ωB97M-V/C-PCM//B3LYP-D4 gives water attack on cluster-modeled SiGe (GeH(OH)2-SiH3) with Ge-Si bond rupture in aqueous solution (microsolvated by 3 additional waters, in pure water, direct adduct-free channel) (remark: this method missed its lab check; ωB97M-V's barriers for Ge and SiGe are far above those from measured etch rates) a Gibbs energy barrier at 25 °C (largest rise from the reactants or any minimum reached first) of 172.5 kJ/mol and a log10 of the Eyring rate per bond in s⁻¹ (25 °C, in pure water) of -17.4.
r²SCAN-D4/SMD//B3LYP-D4 predicts that the aqueous cleavage of the Ge-Ge bond of GeH(SiH3)2-GeH3 (a cluster model of SiGe) by F⁻ (3 further explicit waters, etchant at 1 mol/L, direct path with no adduct) (remark: this method missed its lab check; ωB97M-V's barriers for Ge and SiGe are far above those from measured etch rates) has a Gibbs energy barrier at 25 °C (largest rise from the reactants or any minimum reached first) of 155.1 kJ/mol and a log10 of the Eyring rate per bond in s⁻¹ (25 °C, 1 mol/L of etchant) of -14.4.
LC-ωPBE-D3(BJ)/SMD//B3LYP-D4 gives Ge–O bond cleavage in Ge(OH)3-OSiH3 (a cluster model of SiGe oxide) by aqueous OH⁻ (3 additional explicit H₂O, etchant at 1 mol L⁻¹, associative reaction path) (remark: this method missed its lab check) a Gibbs energy barrier at 25 °C (largest rise from the reactants or any minimum reached first) of 30.4 kJ/mol and a log10 of the Eyring rate per bond in s⁻¹ (25 °C, 1 mol/L of etchant) of 7.5.
PBE0-D3(BJ)/SMD//B3LYP-D4 gives aqueous Si–N bond hydrolysis in the silicon nitride model cluster Si(NHSiH3)2(NH2)-NH2 with assistance from H2PO4⁻ (3 additional explicit H₂O, etchant at 1 mol L⁻¹, associative reaction path) (remark: this method missed its lab check; ωB97M-V's Si-N barriers are far below those from measured etch rates) a Gibbs energy barrier at 25 °C (largest rise from the reactants or any minimum reached first) of 58.3 kJ/mol and a log10 of the Eyring rate per bond in s⁻¹ (25 °C, 1 mol/L of etchant) of 2.6.
LC-ωPBE-D3(BJ)/SMD//B3LYP-D4 predicts that breaking of the Ta–O bond in the Ta2O5 model compound TaO(OH)2-OTaO(OH)2 by the HO2⁻ ion (its O–O bond remaining unbroken) under aqueous conditions (alternative path (not the lowest found) with the incoming ligand adding to the metal first, 3 extra explicit waters, 1 M etchant) (remark: this method missed its lab check; rough, as a constrained structure stands in for a saddle; the metal has fewer neighbors than in many solids, so may react far more easily than its film; the metal may hold too few waters; ωB97M-V's barriers on metals are below measured ones; forms with a further bridge, which can be much lower, were left out) has a Gibbs energy barrier at 25 °C (largest rise from the reactants or any minimum reached first) of 63.1 kJ/mol.
LC-ωPBE-D3(BJ)/SMD//B3LYP-D4 predicts that aqueous-phase Si–O bond scission in the SiO2 cluster model Si(OH)2F-OSi(OH)3 by CH3COOH (3 additional explicit H₂O, etchant at 1 mol L⁻¹, associative reaction path) (remark: this method missed its lab check) has a Gibbs energy barrier at 25 °C (largest rise from the reactants or any minimum reached first) of 76.9 kJ/mol and a log10 of the Eyring rate per bond in s⁻¹ (25 °C, 1 mol/L of etchant) of -0.7.
ωB97M-V/C-PCM//B3LYP-D4 predicts that the aqueous cleavage of the Si-N bond of Si(NHSiH3)2F-NHSiH3 (a cluster model of silicon nitride) by water (helped by NH4⁺) (3 additional explicit H₂O, etchant at 1 mol L⁻¹, associative reaction path) (remark: this method missed its lab check; ωB97M-V's Si-N barriers are far below those from measured etch rates) has a Gibbs energy barrier at 25 °C (largest rise from the reactants or any minimum reached first) of 83.1 kJ/mol and a log10 of the Eyring rate per bond in s⁻¹ (25 °C, 1 mol/L of etchant) of -1.8.
ωB97M-V/SMD//B3LYP-D4 gives Si–C bond cleavage by aqueous F⁻ in the low-k organosilicate cluster model Si(OSiH3)3-CH3 (3 additional explicit H₂O, etchant at 1 mol L⁻¹, associative reaction path) (remark: this method missed its lab check; B3LYP-D4 and ωB97M-V disagree, so the saddle may be misplaced) a Gibbs energy barrier at 25 °C (largest rise from the reactants or any minimum reached first) of 188.1 kJ/mol, a log10 of the Eyring rate per bond in s⁻¹ (25 °C, 1 mol/L of etchant) of -20.2 and a log10 of the second-order Eyring rate constant per bond in L mol⁻¹ s⁻¹ (25 °C, dilute limit) of -20.2.